First-principles data

Formula; Symmetry; System; Functional; Remark; Result
zirconium disilicide; Cmcm, #63; isolated 1.1 nm thick (001) slab, 6 atomic layers, 300 K, current along [100], by projection on atomic spheres; r2SCAN; -; "fraction of the ballistic conductance carried by layer 1 from the top (Zr/Si) 18.6 %; fraction of the ballistic conductance carried by layer 2 from the top (Zr/Si) 15.7 %; fraction of the ballistic conductance carried by layer 3 from the top (Zr/Si) 15.7 %"
amorphous indium gallium oxide with an atomic In:Ga ratio of 2:1; -; "O atom (bonded to 3 In and 1 Ga; 3.95 Å from the defect) at an O vacancy holding two H (charge 0; as two H on metals; the missing O was bonded to 4 In; nearest metals In at 2.2 Å, In at 2.2 Å, In at 2.3 Å, In at 2.4 Å and Ga at 3.7 Å)"; r2SCAN; "such values missed their lab check; a learned potential made the glass"; "¹⁷O quadrupole coupling C_Q (eQV_zz/h) -2.16 MHz; EFG asymmetry parameter η 0.78"
α-quartz SiO2(0001) with a bare, siloxane-reconstructed surface; -; "etch step (*O)2SiF2 + HCl(g) → (*O)SiClF2 + *OH (HCl breaking the Si-O back bond; once the site has reacted with 2 HF), 1.44 nm² cell"; transition-state theory on HSE06-D3(BJ)//r2SCAN+rVV10 with a CCSD(T) cluster correction; r2SCAN+rVV10 missed its lab check on barriers; "log10 of the reaction rate per free site in s⁻¹ from the gas phase at 1 Torr and 25 °C -19.5; log10 of the reaction rate per free site in s⁻¹ from the gas phase at 1 Torr and 250 °C -10.2; log10 of the reaction rate per free site in s⁻¹ from the gas phase at 1 Torr and 600 °C -5.1; log base 10 of the per-second reaction rate constant of the adsorbed species at 25 °C -13.7; log base 10 of the per-second reaction rate constant of the adsorbed species at 250 °C -3.1"
the reaction Ru(EtCp)2* → Ru(cyclo[C(CH2CH3)CCHCHCH])(EtCp)* + H* on Ru(10-15) precovered with 5.9 O per nm²; -; 1.69 nm² cell; harmonic transition-state theory on rev-vdW-DF2; "this method missed its lab check on clean surfaces' barriers; the layer rearranges into a higher form than its reference, and a lower one may exist; the search may have missed a lower arrangement of the layer; may be too fast, as any rise to the separated fragments isn't counted"; log10 of the reactive sticking coefficient at 300 °C, neglecting site blocking by the layer 0.0
gaseous BCl(NMe3); -; name: chloro(trimethylamine)boron; G0W0@ωB97X-D3(BJ)//ωB97X-D3(BJ); -; "binding energy of the occupied level numbered 1 from the HOMO, degenerate sets counted once 6.8 eV; binding energy of the occupied level numbered 2 from the HOMO, degenerate sets counted once 11.2 eV; binding energy of the occupied level numbered 3 from the HOMO, degenerate sets counted once 11.5 eV; binding energy of the occupied level numbered 4 from the HOMO, degenerate sets counted once 12.4 eV; binding energy of the occupied level numbered 5 from the HOMO, degenerate sets counted once 14.1 eV; binding energy of the occupied level numbered 6 from the HOMO, degenerate sets counted once 14.4 eV"
(benzene)(1,3-cyclohexadiene)ruthenium adsorbed on W(110), with half a layer of O in threefold hollows (2×1); -; coverage 0.88 per nm², intact; r2SCAN+rVV10; "partly dissociated, with a bond stretched by over 18%; at best metastable, as a reacted form is lower in r2SCAN+rVV10"; "E_def,surf 0.42 eV; adsorbate distortion energy 3.88 eV; interaction energy (E_int) of the distorted fragments, adsorbate and surface -5.26 eV; E_c^nl contribution to E_ads -1.13 eV"
the reaction CH3CHCH2* → CH3CHCH* + H* on Ir(100); -; -; r2SCAN+rVV10//rev-vdW-DF2; the same calculation in rev-vdW-DF2 missed its lab check; "reaction barrier measured from the adsorbed reactant 0.27 eV; apparent activation barrier, referenced to the gas-phase reactant -1.69 eV"
magnesium oxide; -; N–F complex (N_O–F_O), charge +1, spin 1/2, about C2 symmetry, nucleus: F with 6 Mg at 2.17 to 2.25 Å, part of the defect, 2.98 Å from the atom with the most spin; PBEsol on HSE06 geometries; -; Voronoi spin population of the atom -0.002 electrons